Computed values

At the r2SCAN+U level, V₄O₃F₉ (No. 1) shows a volume of 12.5 Å³/atom.
At the DFT-r2SCAN level, ZnFeTi (No. 107) shows a Curie temperature of 935 K, a mean field temperature of 1250 K, a Curie Weiss temperature of 1250 K and a magnon bandwidth of 434 meV.
According to r2SCAN+U, PdMgCuO₄ (No. 74) has an energy of formation of -1.35 eV/atom.
According to DFT-r2SCAN, CaY2HfP4 (P2/m) has an elastic constant (C11) of 176 GPa, an elastic constant (C12) of 43.7 GPa, an elastic constant (C13) of 57.1 GPa, an elastic constant (C22) of 170 GPa, an elastic constant (C23) of 56.6 GPa and an elastic constant (C33) of 159 GPa.
At the r2SCAN+rVV10 level, Zr₂La₂O₅Te₂ (No. 139) shows a quadrupole coupling size (Zr) of 20.4 MHz, a highest NQR line (Zr) of 6.11 MHz, a field gradient Vzz (Te) of 9.09 ×10²¹ V/m² and a field gradient's asymmetry (Te) of 0.00.
According to DFT-HSE06, Sb₂AsP (No. 8) has a calculated least direct gap of 0.61 eV, a calculated band gap with spin-orbit coupling of 0.36 eV and a calculated least direct gap with spin-orbit coupling of 0.55 eV.
According to DFT-r2SCAN, Ti₄GeC₂Bi (No. 187) has a calculated band gap of 0.00 eV.
According to DFT-r2SCAN, Ga₃Au₉Ca₂ (No. 21) has a reflectance (450 nm) of 61 %, a reflectance (550 nm) of 69 %, a reflectance (633 nm) of 72 % and a reflectance (650 nm) of 72 %.